Simulation summary

DFT (LDA) predicts that Ti2NiPd [P4mm] has a DOS near E_F (about ±0.2 eV) of 1.069 states/eV per atom and an average Fermi velocity of 2.337 10⁵ m/s.
MS-PBEl gives BaRh2In [R-3m] a DOS near E_F (about ±0.2 eV) of 0.738 states/eV per atom and an average Fermi velocity of 3.683 10⁵ m/s.
optB88-vdW predicts that Hf5BN4 [I4/m] (at 6 GPa) has a DOS near E_F (about ±0.2 eV) of 0.251 states/eV per atom.
AM05 gives YWO4 [Cmmm] (-2% biaxial strain in the (001) plane) a DOS near E_F (about ±0.2 eV) of 0.396 states/eV per atom.
optPBE-vdW gives W2Mo4RuRh [Pmmm] a DOS near E_F (about ±0.2 eV) of 1.198 states/eV per atom.
r²SCAN+SOC gives HfGaAs [P4/nmm] a DOS near E_F (about ±0.2 eV) of 0.542 states/eV per atom.
SCAN gives L12 TaCo3 [Pm-3m] (+1.5% biaxial strain in the (001) plane) a DOS near E_F (about ±0.2 eV) of 0.653 states/eV per atom, an average Fermi velocity of 3.049 10⁵ m/s, an E(ε) − E(0) of 7.058 meV/atom and a direction-averaged in-plane stress σ_ip (positive for tension) of 6.255 GPa.
DFT (r2SCAN) gives beta-NiMn (+1.5% uniaxial strain along [001]) a DOS near E_F (about ±0.2 eV) of 0.505 states/eV per atom, an average Fermi velocity of 4.305 10⁵ m/s, a spin polarization around the Fermi energy of -36.16 %, a maximum local spin moment of 3.871 μ_B, an E(ε) − E(0) of 0.757 meV/atom and a uniaxial stress σ (positive in tension) of 0.827 GPa.
DFT (r2SCAN) gives Ir2CuZn [P4mm] (+0.75% uniaxial strain along [100]) a DOS near E_F (about ±0.2 eV) of 0.713 states/eV per atom, an average Fermi velocity of 3.696 10⁵ m/s, an E(ε) − E(0) of 0.679 meV/atom and a uniaxial stress σ (positive in tension) of 1.914 GPa.
DFT (PBEsol) gives Zr2Al [I4/mcm] (+4.5% uniaxial strain along [100], other dimensions held) a DOS near E_F (about ±0.2 eV) of 1.182 states/eV per atom, an E(ε) − E(0) of 17.79 meV/atom and a uniaxial stress σ (positive in tension) of 6.111 GPa.
rMGGAC gives LaCu2Al3 [P6/mmm] a DOS near E_F (about ±0.2 eV) of 0.256 states/eV per atom.
r²SCAN+SOC predicts that HfAu4 [I4/m] (+1% uniaxial strain along [001], other dimensions held) has a DOS near E_F (about ±0.2 eV) of 0.267 states/eV per atom, an E(ε) − E(0) of 1.070 meV/atom and a uniaxial stress σ (positive in tension) of 1.916 GPa.
r²SCAN+SOC predicts that HfGe2 [P6_222] (on the lattice of TaGe2) has a DOS near E_F (about ±0.2 eV) of 0.326 states/eV per atom.
DFT (PBEsol) predicts that La4Cr4SeS [C2/m] (remark: not the ground state; doubtful) has a DOS near E_F (about ±0.2 eV) of 0.912 states/eV per atom, a Hill shear modulus of 34.83 GPa, a Young's modulus (Voigt–Reuss–Hill average) of 91.93 GPa, a VRH Poisson's ratio of 0.320, a speed of sound (longitudinal, polycrystalline) of 4.505 km s⁻¹ and a shear sound speed (polycrystalline) of 2.319 km s⁻¹.
LAK predicts that Ta2W3Mo4 [P-3m1] (remark: doubtful) has a DOS near E_F (about ±0.2 eV) of 0.322 states/eV per atom.
hybrid DFT (HSE06) predicts that BaNiCu [P-6m2] has a DOS near E_F (about ±0.2 eV) of 0.428 states/eV per atom and an average Fermi velocity of 5.639 10⁵ m/s.
HISS gives TiNbRu2 [Cmcm] (remark: doubtful: the average over energy may be far from the value at the Fermi level itself, and can even change the other way) a DOS near E_F (about ±0.2 eV) of 0.406 states/eV per atom.
DFT (LDA) gives VPt [P2_1/m] (on the lattice of VNi) a DOS near E_F (about ±0.2 eV) of 0.767 states/eV per atom and an average Fermi velocity of 3.920 10⁵ m/s.
PBEsol+D3(BJ) predicts that Ag2CdGeS2Te2 [Fmm2] has a DOS near E_F (about ±0.2 eV) of 0.076 states/eV per atom.
AM05 predicts that HfZrMo2N4 [P2/m] has a DOS near E_F (about ±0.2 eV) of 0.302 states/eV per atom.
rev-vdW-DF2 gives Sn2NbTe6 [C2/m] a DOS near E_F (about ±0.2 eV) of 0.587 states/eV per atom.
DFT (PBEsol) predicts that Zn5Cu3 [P4/mmm] has a DOS near E_F (about ±0.2 eV) of 0.227 states/eV per atom, a Hill shear modulus of 34.50 GPa, a Young's modulus (Voigt–Reuss–Hill average) of 94.72 GPa, a stiffness matrix element C11 of 142.8 GPa, a stiffness matrix element C12 of 113.9 GPa and a stiffness matrix element C13 of 119.8 GPa.
DFT (r2SCAN) predicts that HfPtNiZn [F-43m] (-1% biaxial strain in the (111) plane) has a DOS near E_F (about ±0.2 eV) of 0.525 states/eV per atom, an average Fermi velocity of 5.421 10⁵ m/s, an E(ε) − E(0) of 2.275 meV/atom and a direction-averaged in-plane stress σ_ip (positive for tension) of -2.259 GPa.
r²SCAN-L gives Sr2MgAl [P4mm] (remark: doubtful) a DOS near E_F (about ±0.2 eV) of 0.793 states/eV per atom.